Relaxed structures from a DFT study of these cases:
- interstitial H in ZrSi2 (Cmcm)
- interstitial H next to a vacancy of Zr in ZrSi2 (Cmcm)
- off-center H on Si's site in ZrSi2 (Cmcm)

They can include metastable forms and reference structures, such as a clean host or a free molecule. Learned potentials proposed many of the starting structures, and made any amorphous part.

A periodic cell (HSi143Zr72), relaxed in r2SCAN:
216
Lattice="-11.0661 0 10.9963 -11.0661 0 -10.9963 0 -14.8708 10.9963" pbc="T T T"
Si -9.227 -0.772 -8.254
Si -12.911 -0.763 -8.243
Si -12.91 -3.714 -6.415
Si -9.219 -3.711 -6.414
Zr -11.069 -1.575 -6.415
Si -11.064 -8.213 -4.581
Zr -12.909 -5.864 -4.581
Zr -9.22 -5.861 -4.582
Si -11.066 -3.723 -4.583
Si -16.597 -0.767 -4.584
Si -12.912 -0.768 -4.58
Si -9.228 -0.765 -4.583
Si -5.538 -0.768 -4.574
Si -11.063 -6.674 -2.749
Si -12.91 -3.716 -2.749
Si -9.22 -3.714 -2.749
Si -5.517 -3.697 -2.749
Zr -14.755 -1.576 -2.749
Zr -11.069 -1.576 -2.749
Zr -7.391 -1.574 -2.749
Si -1.804 -0.573 -1.042
Zr -11.047 -13.304 -0.883
Si -14.754 -8.21 -0.918
Si -11.064 -8.213 -0.917
Si -7.376 -8.204 -0.917
Zr -16.598 -5.861 -0.916
Zr -12.909 -5.864 -0.918
Zr -9.22 -5.861 -0.916
Zr -5.531 -5.856 -0.916
Si -14.754 -3.724 -0.915
Si -11.066 -3.723 -0.915
Si -7.374 -3.72 -0.919
Si -20.283 -0.77 -0.907
Si -16.597 -0.767 -0.915
Si -12.912 -0.768 -0.918
Si -9.228 -0.765 -0.915
Si -5.538 -0.768 -0.924
Si -11.065 -11.153 0.909
Si -7.377 -11.153 0.917
Zr -12.911 -9.013 0.914
Zr -9.219 -9.012 0.918
Si -14.754 -6.671 0.915
Si -11.066 -6.673 0.915
Si -7.375 -6.668 0.916
Si -20.291 -3.708 0.915
Si -16.597 -3.712 0.918
Si -12.91 -3.714 0.917
Si -9.219 -3.711 0.916
Si -5.524 -3.705 0.913
Si -1.842 -3.707 0.91
Zr -18.438 -1.573 0.922
Zr -14.753 -1.576 0.919
Zr -11.069 -1.575 0.917
Zr -7.377 -1.569 0.917
Zr -3.663 -1.559 0.89
Zr -14.747 -13.298 2.737
Zr -11.073 -13.297 2.744
Si -12.91 -11.158 2.744
Si -9.222 -11.16 2.749
Si -18.441 -8.202 2.749
Si -14.754 -8.203 2.748
Si -11.066 -8.204 2.749
Si -7.375 -8.202 2.749
Si -3.688 -8.203 2.75
Zr -12.91 -5.86 2.748
Zr -9.221 -5.859 2.748
Zr -5.531 -5.858 2.748
Si -7.376 -3.72 2.747
Si -3.685 -3.716 2.739
Si -12.911 -0.763 2.745
Si -5.521 -0.769 2.733
Zr -7.374 -13.299 2.755
Zr -20.287 -5.859 2.751
Zr -16.597 -5.858 2.75
Zr -1.844 -5.86 2.75
Si -18.442 -3.72 2.751
Si -14.751 -3.716 2.759
Si -11.067 -3.718 2.755
Si -16.587 -0.769 2.765
Si -9.227 -0.772 2.755
Si -12.914 -14.106 4.583
Si -9.227 -14.105 4.577
Si -14.754 -11.151 4.576
Si -3.681 -11.158 4.6
Si -11.068 -11.149 4.578
Si -7.377 -11.149 4.582
Zr -16.598 -9.012 4.581
Zr -12.911 -9.01 4.581
Zr -9.222 -9.01 4.581
Zr -5.531 -9.013 4.583
Si -18.441 -6.668 4.582
Si -14.754 -6.665 4.582
Si -11.065 -6.664 4.58
Si -7.376 -6.667 4.581
Si -3.688 -6.671 4.583
Si -16.59 -3.705 4.586
Si -12.908 -3.707 4.589
Si -9.225 -3.708 4.583
Si -5.531 -3.712 4.58
Zr -18.443 -1.569 4.581
Zr -14.729 -1.559 4.608
Zr -11.081 -1.564 4.589
Zr -7.372 -1.573 4.576
Zr -3.687 -1.576 4.579
Zr -18.446 -13.302 6.416
Zr -14.757 -13.297 6.412
Zr -11.071 -13.295 6.411
Zr -7.391 -13.296 6.409
Si -16.602 -11.16 6.414
Si -12.913 -11.157 6.414
Si -9.224 -11.156 6.415
Si -5.524 -11.166 6.416
Si -18.442 -8.204 6.415
Si -14.755 -8.199 6.414
Si -11.066 -8.198 6.414
Si -7.377 -8.203 6.414
Si -3.688 -8.21 6.416
Zr -16.597 -5.856 6.414
Zr -12.909 -5.862 6.414
Zr -9.22 -5.859 6.412
Zr -5.532 -5.861 6.414
Si -18.44 -3.72 6.417
Si -14.741 -3.708 6.422
Si -11.071 -3.714 6.415
Si -7.378 -3.72 6.415
Si -3.688 -3.724 6.414
Si -9.217 -0.77 6.405
Zr -3.693 -13.321 6.462
Si -12.87 -0.573 6.54
H -2.981 -14.15 8.247
Si -16.6 -14.107 8.247
Si -12.914 -14.104 8.247
Si -9.231 -14.106 8.247
Si -5.588 -14.1 8.247
Si -18.444 -11.151 8.247
Si -3.677 -11.158 8.247
Si -14.757 -11.149 8.247
Si -11.069 -11.148 8.247
Si -7.382 -11.15 8.247
Zr -20.284 -9.015 8.247
Zr -16.598 -9.011 8.247
Zr -12.911 -9.009 8.247
Zr -9.224 -9.009 8.247
Zr -5.537 -9.012 8.247
Zr -1.842 -9.012 8.247
Si -18.441 -6.668 8.247
Si -14.754 -6.662 8.247
Si -11.064 -6.661 8.247
Si -7.377 -6.668 8.247
Si -3.688 -6.673 8.247
Si -12.908 -3.707 8.247
Si -9.226 -3.71 8.247
Si -5.534 -3.713 8.247
Zr -14.752 -1.559 8.247
Zr -11.049 -1.578 8.247
Zr -7.378 -1.572 8.247
Zr -3.693 -13.321 10.033
Zr -18.446 -13.302 10.079
Zr -14.757 -13.297 10.082
Zr -11.071 -13.295 10.083
Zr -7.391 -13.296 10.085
Si -20.293 -11.167 10.081
Si -16.602 -11.16 10.08
Si -12.913 -11.157 10.081
Si -9.224 -11.156 10.08
Si -5.524 -11.166 10.079
Si -1.838 -11.186 10.06
Si -14.755 -8.199 10.08
Si -11.066 -8.198 10.081
Si -7.377 -8.203 10.081
Zr -12.909 -5.862 10.08
Zr -9.22 -5.859 10.082
Si -14.741 -3.708 10.072
Si -11.071 -3.714 10.079
Si -7.378 -3.72 10.079
Si -20.286 -14.091 11.916
Si -16.596 -14.107 11.919
Si -12.914 -14.106 11.911
Si -9.227 -14.105 11.917
Si -5.526 -14.092 11.897
Si -1.847 -14.133 11.892
Si -14.754 -11.151 11.919
Si -3.681 -11.158 11.895
Si -11.068 -11.149 11.916
Si -7.377 -11.149 11.913
Zr -16.598 -9.012 11.914
Zr -12.911 -9.01 11.913
Zr -9.222 -9.01 11.913
Zr -5.531 -9.013 11.911
Si -14.754 -6.665 11.913
Si -11.065 -6.664 11.914
Si -7.376 -6.667 11.913
Zr -11.081 -1.564 11.906
Zr -7.374 -13.299 13.74
Si -16.596 -11.16 13.749
Si -9.222 -11.16 13.745
Si -5.53 -11.16 13.741
Si -11.066 -8.204 13.746
Si -11.067 -3.718 13.74
Zr -14.747 -13.298 13.757
Zr -11.073 -13.297 13.751
Si -12.91 -11.158 13.75
Si -16.592 -14.092 15.594
Si -12.913 -14.133 15.598
Si -9.22 -14.091 15.575
Si -5.53 -14.107 15.571
Si -11.065 -11.153 15.586
Si -7.377 -11.153 15.578
Zr -12.911 -9.013 15.58
Zr -9.219 -9.012 15.577
Si -11.066 -6.673 15.58
Zr -11.047 -13.304 17.377
Si -12.904 -11.186 17.43
Si -9.227 -11.167 17.41
Si -9.265 -14.115 19.244
Si -11.083 -11.191 19.244

A periodic cell (HSi143Zr72), relaxed in r2SCAN:
216
Lattice="-11.0661 0 10.9963 -11.0661 0 -10.9963 0 -14.8708 10.9963" pbc="T T T"
Si -9.233 -0.772 -8.261
Si -12.909 -0.762 -8.242
Si -9.223 -3.712 -6.416
Zr -11.068 -1.575 -6.417
Si -11.066 -8.207 -4.58
Zr -12.912 -5.862 -4.581
Zr -9.222 -5.859 -4.582
Si -11.066 -3.723 -4.583
Si -16.596 -0.765 -4.583
Si -12.91 -0.767 -4.58
Si -9.222 -0.768 -4.583
Si -5.535 -0.769 -4.591
Si -11.064 -11.121 -2.749
Si -11.066 -6.668 -2.749
Si -12.911 -3.714 -2.749
Si -9.22 -3.712 -2.749
Si -5.527 -3.709 -2.749
Zr -14.754 -1.575 -2.749
Zr -11.066 -1.575 -2.749
Zr -7.374 -1.572 -2.749
Si -1.865 -0.57 -1.053
Zr -11.082 -13.297 -0.977
Si -9.233 -11.161 -0.922
Si -14.758 -8.21 -0.916
Si -11.066 -8.207 -0.918
Si -7.375 -8.2 -0.915
Zr -16.6 -5.861 -0.916
Zr -12.912 -5.862 -0.917
Zr -9.222 -5.859 -0.916
Zr -5.533 -5.858 -0.914
Si -14.756 -3.722 -0.915
Si -11.066 -3.723 -0.916
Si -7.375 -3.719 -0.917
Si -20.287 -0.779 -0.921
Si -16.596 -0.765 -0.916
Si -12.91 -0.767 -0.918
Si -9.222 -0.768 -0.915
Si -5.535 -0.769 -0.907
Si -11.072 -11.156 0.901
Si -7.378 -11.15 0.915
Zr -12.91 -9.01 0.915
Zr -9.223 -9.011 0.915
Si -14.755 -6.672 0.916
Si -11.066 -6.669 0.916
Si -7.377 -6.665 0.917
Si -16.601 -3.711 0.916
Si -12.911 -3.714 0.918
Si -9.223 -3.712 0.918
Si -5.527 -3.707 0.915
Si -1.845 -3.709 0.909
Zr -18.443 -1.569 0.919
Zr -14.754 -1.574 0.918
Zr -11.068 -1.575 0.919
Zr -7.381 -1.573 0.921
Zr -3.669 -1.564 0.905
Zr -14.748 -13.297 2.743
Zr -11.076 -13.299 2.735
Zr -7.382 -13.3 2.742
Si -12.911 -11.158 2.744
Si -9.226 -11.16 2.743
Si -14.755 -8.204 2.749
Si -11.066 -8.203 2.748
Si -7.379 -8.202 2.748
Si -3.689 -8.204 2.749
Zr -20.289 -5.858 2.749
Zr -16.599 -5.858 2.748
Zr -12.91 -5.859 2.748
Zr -9.223 -5.858 2.749
Zr -5.533 -5.858 2.75
Si -18.443 -3.72 2.749
Si -7.377 -3.72 2.749
Si -3.687 -3.717 2.742
Si -12.909 -0.762 2.744
Si -5.526 -0.77 2.742
Si -18.445 -8.202 2.75
Zr -1.844 -5.859 2.751
Si -14.753 -3.717 2.756
Si -11.069 -3.717 2.758
Si -16.592 -0.77 2.756
Si -9.233 -0.772 2.762
Si -12.908 -14.105 4.584
Si -9.225 -14.108 4.575
Si -11.067 -11.151 4.575
Si -7.379 -11.154 4.581
Si -3.69 -11.153 4.589
Si -18.444 -11.15 4.583
Si -14.753 -11.149 4.579
Zr -16.599 -9.011 4.581
Zr -12.91 -9.01 4.581
Zr -9.222 -9.013 4.58
Zr -5.535 -9.013 4.58
Si -18.443 -6.665 4.581
Si -14.755 -6.665 4.58
Si -11.066 -6.666 4.581
Si -7.378 -6.669 4.581
Si -3.689 -6.672 4.582
Si -16.593 -3.707 4.583
Si -12.911 -3.709 4.589
Si -9.23 -3.706 4.585
Si -5.535 -3.711 4.582
Si -1.845 -3.714 4.581
Zr -18.447 -1.573 4.577
Zr -14.736 -1.564 4.594
Zr -11.09 -1.563 4.606
Zr -7.377 -1.569 4.579
Zr -3.687 -1.574 4.58
Zr -18.441 -13.297 6.414
Zr -14.752 -13.296 6.412
Zr -11.064 -13.298 6.412
Zr -7.374 -13.302 6.417
Zr -3.703 -13.303 6.385
Si -16.6 -11.157 6.415
Si -12.909 -11.158 6.413
Si -9.218 -11.161 6.414
Si -5.528 -11.167 6.413
Si -1.854 -11.171 6.429
Si -18.441 -8.2 6.413
Si -14.755 -8.2 6.414
Si -11.065 -8.201 6.414
Si -7.378 -8.205 6.414
Si -3.692 -8.21 6.414
Zr -16.599 -5.858 6.413
Zr -12.912 -5.867 6.413
Zr -9.221 -5.861 6.412
Zr -5.534 -5.861 6.414
Si -18.441 -3.719 6.415
Si -14.747 -3.715 6.417
Si -11.078 -3.719 6.417
Si -7.38 -3.721 6.415
Si -3.69 -3.722 6.413
Si -9.221 -0.779 6.419
Si -12.931 -0.57 6.551
Si -16.596 -14.104 8.247
Si -12.908 -14.103 8.247
Si -9.221 -14.107 8.247
Si -5.487 -14.114 8.247
Si -11.064 -11.15 8.247
Si -7.377 -11.152 8.247
Si -3.674 -11.186 8.247
Si -18.441 -11.147 8.247
Si -14.753 -11.148 8.247
Zr -20.281 -8.999 8.247
Zr -16.597 -9.008 8.247
Zr -12.909 -9.01 8.247
Zr -9.223 -9.012 8.247
Zr -5.536 -9.015 8.247
Zr -1.849 -9.003 8.247
Si -18.441 -6.664 8.247
Si -14.756 -6.663 8.247
Si -11.065 -6.663 8.247
Si -7.378 -6.67 8.247
Si -3.692 -6.671 8.247
Si -12.912 -3.713 8.247
Si -9.235 -3.708 8.247
Si -5.535 -3.714 8.247
Zr -14.769 -1.578 8.247
Zr -11.046 -1.599 8.247
Zr -7.37 -1.576 8.247
Zr -18.441 -13.297 10.08
Zr -14.752 -13.296 10.082
Zr -11.064 -13.298 10.082
Zr -7.374 -13.302 10.078
Zr -3.703 -13.303 10.11
Si -16.6 -11.157 10.079
Si -12.909 -11.158 10.081
Si -9.218 -11.161 10.081
Si -5.528 -11.167 10.081
Si -1.854 -11.171 10.065
Si -14.755 -8.2 10.081
Si -11.065 -8.201 10.081
Si -7.378 -8.205 10.08
Zr -12.912 -5.867 10.081
Zr -9.221 -5.861 10.082
Si -14.747 -3.715 10.078
Si -11.078 -3.719 10.078
Si -7.38 -3.721 10.079
Si -20.299 -14.103 11.896
Si -16.597 -14.104 11.915
Si -12.908 -14.105 11.911
Si -9.225 -14.108 11.92
Si -5.534 -14.089 11.915
Si -1.843 -14.137 11.89
Si -11.067 -11.151 11.92
Si -7.379 -11.154 11.913
Si -3.69 -11.153 11.905
Si -14.753 -11.149 11.916
Zr -16.599 -9.011 11.913
Zr -12.91 -9.01 11.913
Zr -9.222 -9.013 11.914
Zr -5.535 -9.013 11.915
Si -14.755 -6.665 11.914
Si -11.066 -6.666 11.914
Si -7.378 -6.669 11.913
Si -9.23 -3.706 11.91
Zr -11.09 -1.563 11.889
Si -16.6 -11.161 13.744
Si -5.534 -11.161 13.747
Si -11.066 -8.203 13.747
Si -11.069 -3.717 13.737
Zr -14.748 -13.297 13.751
Zr -11.076 -13.299 13.759
Zr -7.382 -13.3 13.753
Si -12.911 -11.158 13.75
Si -9.226 -11.16 13.751
Si -16.6 -14.089 15.576
Si -12.909 -14.137 15.601
Si -9.232 -14.103 15.595
Si -5.531 -14.104 15.576
Si -11.072 -11.156 15.594
Zr -12.91 -9.01 15.58
Zr -9.223 -9.011 15.58
Si -11.066 -6.669 15.579
Si -9.233 -11.161 17.416
Zr -11.082 -13.297 17.471
Si -9.203 -14.115 19.244
H -12.004 -13.687 19.244

A periodic cell (HSi143Zr72), relaxed in r2SCAN:
216
Lattice="-11.0661 0 10.9963 -11.0661 0 -10.9963 0 -14.8708 10.9963" pbc="T T T"
Si -9.23 -0.77 -8.258
Si -12.91 -0.767 -8.24
Si -9.222 -3.711 -6.415
Zr -11.067 -1.574 -6.417
Si -11.067 -8.208 -4.584
Zr -12.91 -5.862 -4.581
Zr -9.222 -5.859 -4.582
Si -11.066 -3.722 -4.583
Si -7.375 -3.72 -4.58
Si -16.599 -0.767 -4.581
Si -12.91 -0.769 -4.579
Si -9.221 -0.767 -4.581
Si -5.534 -0.773 -4.584
Si -11.066 -6.673 -2.749
Si -16.602 -3.712 -2.747
Si -12.91 -3.714 -2.748
Si -9.218 -3.712 -2.747
Si -5.528 -3.712 -2.749
Zr -14.755 -1.574 -2.748
Zr -11.066 -1.574 -2.748
Zr -7.378 -1.571 -2.748
Si -1.844 -0.512 -1.105
Zr -11.054 -13.3 -0.889
Si -9.231 -11.166 -0.915
Si -14.754 -8.21 -0.915
Si -11.067 -8.21 -0.915
Si -7.381 -8.204 -0.917
Zr -16.598 -5.861 -0.916
Zr -12.91 -5.862 -0.916
Zr -9.223 -5.861 -0.916
Zr -5.535 -5.862 -0.914
Si -14.755 -3.722 -0.915
Si -11.066 -3.722 -0.915
Si -7.376 -3.72 -0.916
Si -20.283 -0.765 -0.907
Si -16.598 -0.766 -0.916
Si -12.91 -0.767 -0.918
Si -9.223 -0.766 -0.916
Si -5.538 -0.765 -0.907
Si -11.068 -11.153 0.912
Si -7.379 -11.152 0.915
Zr -12.91 -9.009 0.92
Zr -9.222 -9.011 0.918
Si -14.754 -6.671 0.918
Si -11.067 -6.671 0.918
Si -7.379 -6.668 0.917
Si -16.598 -3.712 0.918
Si -12.91 -3.713 0.919
Si -9.223 -3.712 0.918
Si -5.526 -3.706 0.916
Zr -18.439 -1.573 0.923
Zr -14.754 -1.574 0.921
Zr -11.067 -1.574 0.921
Zr -7.382 -1.573 0.923
Zr -3.668 -1.562 0.893
Zr -14.749 -13.298 2.746
Zr -11.072 -13.298 2.746
Si -12.91 -11.158 2.749
Si -18.443 -8.202 2.75
Si -7.378 -8.202 2.75
Si -3.691 -8.201 2.746
Zr -20.288 -5.858 2.749
Zr -5.533 -5.858 2.749
Zr -1.844 -5.857 2.749
Si -18.443 -3.72 2.75
Si -7.377 -3.72 2.75
Si -3.687 -3.715 2.74
Si -12.91 -0.776 2.743
Si -5.524 -0.77 2.739
Zr -7.374 -13.298 2.751
Si -9.222 -11.16 2.751
Si -14.755 -8.204 2.751
Si -11.066 -8.204 2.751
Zr -16.598 -5.858 2.75
Zr -12.91 -5.857 2.75
Zr -9.223 -5.858 2.75
Si -14.753 -3.715 2.758
Si -11.067 -3.715 2.758
Si -16.588 -0.769 2.757
Si -9.232 -0.769 2.757
Si -12.91 -14.106 4.587
Si -9.218 -14.106 4.581
Si -7.376 -11.151 4.583
Si -14.754 -11.15 4.58
Si -11.067 -11.15 4.58
Si -3.687 -11.15 4.584
Zr -16.601 -9.012 4.583
Zr -12.91 -9.01 4.584
Zr -9.22 -9.012 4.583
Zr -5.533 -9.011 4.581
Si -18.444 -6.668 4.582
Si -14.755 -6.667 4.582
Si -11.065 -6.667 4.582
Si -7.377 -6.668 4.582
Si -3.689 -6.669 4.581
Si -16.592 -3.705 4.586
Si -12.91 -3.708 4.595
Si -9.229 -3.705 4.586
Si -5.533 -3.711 4.581
Si -1.844 -3.713 4.58
Zr -18.445 -1.572 4.579
Zr -14.734 -1.558 4.608
Zr -11.086 -1.558 4.608
Zr -7.375 -1.572 4.579
Zr -3.688 -1.574 4.579
Zr -18.456 -13.302 6.42
Zr -14.757 -13.298 6.412
Zr -11.064 -13.298 6.412
Zr -7.365 -13.302 6.42
Zr -3.669 -13.293 6.395
Si -16.605 -11.161 6.415
Si -12.91 -11.159 6.414
Si -9.216 -11.161 6.415
Si -5.521 -11.165 6.416
Si -18.446 -8.204 6.415
Si -14.757 -8.202 6.414
Si -11.064 -8.202 6.414
Si -7.375 -8.204 6.415
Si -3.688 -8.208 6.413
Zr -16.601 -5.862 6.413
Zr -12.91 -5.87 6.413
Zr -9.22 -5.862 6.413
Zr -5.532 -5.859 6.415
Si -14.745 -3.721 6.418
Si -11.076 -3.721 6.418
Si -7.379 -3.72 6.416
Si -3.688 -3.722 6.414
Si -9.22 -0.773 6.412
Si -12.91 -0.605 6.575
Si -16.603 -14.104 8.247
Si -12.91 -14.103 8.247
Si -9.218 -14.104 8.247
Si -5.484 -14.112 8.249
Si -18.448 -11.15 8.247
Si -7.372 -11.15 8.247
Si -14.756 -11.149 8.246
Si -11.065 -11.149 8.246
Zr -20.29 -9.016 8.246
Zr -16.601 -9.011 8.246
Zr -12.91 -9.01 8.246
Zr -9.22 -9.011 8.246
Zr -5.531 -9.016 8.246
Zr -1.844 -9.01 8.248
Si -18.445 -6.669 8.247
Si -14.757 -6.663 8.247
Si -11.064 -6.663 8.247
Si -7.375 -6.669 8.247
Si -3.689 -6.673 8.248
Si -9.227 -3.712 8.248
Zr -7.377 -1.571 8.249
Si -3.665 -11.176 8.252
Si -0.024 -11.176 8.252
Si -12.91 -3.718 8.25
Zr -14.784 -1.602 8.255
Zr -11.037 -1.602 8.255
Zr -18.451 -13.299 10.075
Zr -14.756 -13.297 10.08
Zr -11.064 -13.297 10.08
Zr -7.37 -13.299 10.075
Zr -3.7 -13.3 10.107
Si -16.603 -11.16 10.078
Si -12.91 -11.157 10.078
Si -9.217 -11.16 10.078
Si -5.523 -11.166 10.081
Si -1.844 -11.183 10.074
Si -14.757 -8.2 10.079
Si -11.064 -8.2 10.079
Si -7.374 -8.204 10.079
Zr -12.91 -5.871 10.082
Zr -9.219 -5.862 10.082
Si -14.746 -3.723 10.083
Si -11.075 -3.723 10.083
Si -7.379 -3.72 10.08
Si -20.289 -14.087 11.914
Si -16.601 -14.105 11.913
Si -12.91 -14.104 11.908
Si -9.22 -14.105 11.913
Si -5.532 -14.087 11.914
Si -1.844 -14.148 11.897
Si -7.376 -11.152 11.911
Si -3.687 -11.153 11.908
Si -14.754 -11.147 11.91
Si -11.066 -11.147 11.91
Zr -16.601 -9.011 11.911
Zr -12.91 -9.008 11.909
Zr -9.22 -9.011 11.911
Zr -5.533 -9.011 11.915
Si -14.756 -6.664 11.913
Si -11.064 -6.664 11.913
Si -7.376 -6.668 11.913
Si -12.91 -3.708 11.901
Si -9.228 -3.706 11.912
Zr -11.087 -1.562 11.89
Zr -14.753 -13.294 13.742
Zr -11.068 -13.294 13.742
Zr -7.381 -13.298 13.748
Si -16.6 -11.158 13.743
Si -12.91 -11.154 13.741
Si -9.221 -11.158 13.743
Si -5.532 -11.16 13.747
Si -11.064 -8.201 13.743
Si -11.067 -3.715 13.736
Si -16.589 -14.098 15.581
Si -12.91 -14.133 15.562
Si -9.232 -14.098 15.581
Si -5.536 -14.106 15.577
Si -7.379 -11.151 15.579
Si -11.068 -11.15 15.58
Zr -12.91 -9.003 15.569
Zr -9.222 -9.011 15.577
Si -11.066 -6.669 15.577
Zr -11.086 -13.293 17.391
Si -12.91 -11.151 17.401
Si -9.234 -11.165 17.413
H -12.91 -13.887 18.299
Si -9.271 -14.112 19.245

A periodic cell (HSi143Zr72), relaxed in r2SCAN:
216
Lattice="-11.0661 0 10.9963 -11.0661 0 -10.9963 0 -14.8708 10.9963" pbc="T T T"
Si -12.91 -0.731 -8.266
Si -9.218 -0.77 -8.246
Si -12.91 -3.715 -6.413
Si -9.223 -3.714 -6.415
Zr -11.07 -1.573 -6.418
Si -11.07 -8.216 -4.574
Zr -12.91 -5.867 -4.576
Zr -9.223 -5.86 -4.583
Si -11.067 -3.724 -4.584
Si -16.598 -0.772 -4.581
Si -12.91 -0.772 -4.58
Si -9.222 -0.772 -4.581
Si -5.537 -0.77 -4.583
Si -11.061 -6.667 -2.751
Si -5.528 -3.71 -2.75
Si -12.91 -3.718 -2.748
Si -9.22 -3.715 -2.749
Zr -14.754 -1.579 -2.749
Zr -11.067 -1.579 -2.749
Zr -7.377 -1.576 -2.749
Zr -10.998 -13.324 -0.916
Si -9.251 -11.159 -0.916
H -12.91 -9.932 -0.916
Si -14.773 -8.195 -0.916
Si -11.048 -8.195 -0.916
Si -7.37 -8.201 -0.916
Zr -16.605 -5.858 -0.916
Zr -12.91 -5.868 -0.916
Zr -9.215 -5.858 -0.916
Zr -5.528 -5.859 -0.916
Si -14.756 -3.726 -0.916
Si -11.065 -3.726 -0.916
Si -7.372 -3.72 -0.916
Si -3.687 -3.714 -0.916
Si -16.6 -0.764 -0.916
Si -12.91 -0.769 -0.916
Si -9.22 -0.764 -0.916
Si -20.292 -0.745 -0.916
Si -5.529 -0.745 -0.916
Si -1.844 -0.715 -0.916
Si -11.06 -11.166 0.909
Si -7.37 -11.146 0.919
Zr -12.91 -9.01 0.897
Zr -9.212 -9.005 0.914
Si -14.76 -6.667 0.918
Si -11.061 -6.667 0.918
Si -7.375 -6.67 0.92
Si -20.292 -3.71 0.917
Si -16.601 -3.715 0.916
Si -12.91 -3.718 0.916
Si -9.22 -3.715 0.916
Si -5.528 -3.71 0.917
Si -1.844 -3.707 0.918
Zr -18.443 -1.576 0.916
Zr -14.754 -1.579 0.916
Zr -11.067 -1.579 0.916
Zr -7.377 -1.576 0.916
Zr -3.685 -1.566 0.915
Si -12.91 -11.168 2.713
Si -9.251 -11.16 2.719
Si -18.445 -8.207 2.75
Si -14.75 -8.216 2.742
Si -11.07 -8.216 2.742
Si -7.376 -8.207 2.75
Zr -16.598 -5.86 2.75
Zr -12.91 -5.867 2.743
Zr -9.223 -5.86 2.75
Si -18.445 -3.725 2.749
Si -7.376 -3.725 2.749
Si -3.687 -3.717 2.746
Si -0.002 -3.717 2.746
Si -16.598 -0.772 2.748
Si -12.91 -0.772 2.747
Si -9.222 -0.772 2.748
Zr -14.762 -13.307 2.766
Zr -11.059 -13.307 2.766
Zr -7.373 -13.297 2.752
Si -5.534 -11.157 2.751
Si -3.687 -8.203 2.752
Zr -20.291 -5.86 2.751
Zr -5.529 -5.86 2.751
Zr -1.844 -5.862 2.753
Si -14.754 -3.724 2.751
Si -11.067 -3.724 2.751
Si -5.537 -0.77 2.751
Si -12.91 -14.105 4.587
Si -9.22 -14.108 4.584
Si -14.756 -11.151 4.583
Si -11.065 -11.151 4.583
Si -3.69 -11.151 4.581
Si -18.443 -11.148 4.582
Si -7.377 -11.148 4.582
Zr -16.599 -9.01 4.581
Zr -12.91 -9.019 4.579
Zr -9.222 -9.01 4.581
Zr -5.533 -9.01 4.582
Si -18.443 -6.673 4.582
Si -14.755 -6.674 4.576
Si -11.066 -6.674 4.576
Si -7.377 -6.673 4.582
Si -3.688 -6.674 4.587
Si -16.598 -3.714 4.582
Si -12.91 -3.715 4.58
Si -9.223 -3.714 4.582
Si -5.532 -3.714 4.582
Zr -18.443 -1.579 4.582
Zr -14.751 -1.573 4.585
Zr -11.07 -1.573 4.585
Zr -7.377 -1.579 4.582
Zr -3.685 -1.573 4.579
Zr -18.439 -13.297 6.411
Zr -14.756 -13.298 6.418
Zr -11.065 -13.298 6.418
Zr -7.382 -13.297 6.411
Zr -3.696 -13.307 6.398
Si -16.6 -11.157 6.412
Si -12.91 -11.16 6.415
Si -9.22 -11.157 6.412
Si -5.504 -11.16 6.445
Si -18.442 -8.207 6.414
Si -14.753 -8.203 6.411
Si -11.068 -8.203 6.411
Si -7.379 -8.207 6.414
Si -3.684 -8.216 6.422
Zr -16.595 -5.86 6.413
Zr -12.91 -5.862 6.411
Zr -9.225 -5.86 6.413
Zr -5.532 -5.86 6.414
Si -18.442 -3.725 6.414
Si -14.753 -3.717 6.418
Si -11.068 -3.717 6.418
Si -7.379 -3.725 6.414
Si -3.688 -3.724 6.413
Si -9.218 -0.77 6.413
Si -12.91 -0.731 6.434
Si -1.844 -11.168 6.45
Si -16.6 -14.105 8.247
Si -12.91 -14.106 8.248
Si -9.221 -14.105 8.247
Si -5.543 -14.101 8.238
Si -18.436 -11.146 8.245
Si -14.751 -11.148 8.249
Si -11.069 -11.148 8.249
Si -7.385 -11.146 8.245
Zr -20.278 -9.005 8.25
Zr -16.593 -9.007 8.246
Zr -12.91 -9.009 8.247
Zr -9.228 -9.007 8.246
Zr -5.542 -9.005 8.25
Si -18.441 -6.67 8.244
Si -14.752 -6.665 8.245
Si -11.069 -6.665 8.245
Si -7.38 -6.67 8.244
Si -3.694 -6.667 8.246
Si -12.91 -3.707 8.245
Si -9.226 -3.71 8.246
Si -5.535 -3.715 8.248
Zr -14.751 -1.566 8.248
Zr -11.07 -1.566 8.248
Zr -7.377 -1.576 8.248
Si -22.126 -11.166 8.254
Si -3.695 -11.166 8.254
Zr -1.844 -9.01 8.266
Zr -18.44 -13.289 10.08
Zr -14.755 -13.297 10.08
Zr -11.066 -13.297 10.08
Zr -7.381 -13.289 10.08
Zr -3.756 -13.324 10.08
Si -16.594 -11.155 10.08
Si -12.91 -11.157 10.08
Si -9.227 -11.155 10.08
Si -5.504 -11.159 10.08
Si -14.751 -8.197 10.08
Si -11.07 -8.197 10.08
Si -7.385 -8.201 10.08
Zr -12.91 -5.856 10.08
Zr -9.226 -5.859 10.08
Si -11.067 -3.714 10.08
Si -7.382 -3.72 10.08
Si -20.278 -14.101 11.922
Si -16.6 -14.105 11.913
Si -12.91 -14.106 11.912
Si -9.221 -14.105 11.913
Si -5.543 -14.101 11.922
Si -1.844 -13.997 11.888
Si -3.695 -11.166 11.906
Si -14.751 -11.148 11.911
Si -11.069 -11.148 11.911
Si -7.385 -11.146 11.915
Zr -16.593 -9.007 11.913
Zr -12.91 -9.009 11.913
Zr -9.228 -9.007 11.913
Zr -5.542 -9.005 11.91
Si -14.752 -6.665 11.914
Si -11.069 -6.665 11.914
Si -7.38 -6.67 11.916
Zr -11.07 -1.566 11.912
Zr -14.756 -13.298 13.742
Zr -11.065 -13.298 13.742
Zr -7.382 -13.297 13.748
Si -12.91 -11.16 13.745
Si -9.22 -11.157 13.747
Si -5.504 -11.16 13.715
Si -11.068 -8.203 13.749
Si -16.601 -14.108 15.576
Si -12.91 -14.105 15.573
Si -9.22 -14.108 15.576
Si -5.534 -14.108 15.581
Si -11.065 -11.151 15.577
Zr -12.91 -9.019 15.581
Zr -9.222 -9.01 15.579
Si -11.066 -6.674 15.584
Zr -11.059 -13.307 17.394
Si -9.251 -11.16 17.441
Si -9.212 -14.101 19.234
Si -12.91 -13.997 19.269
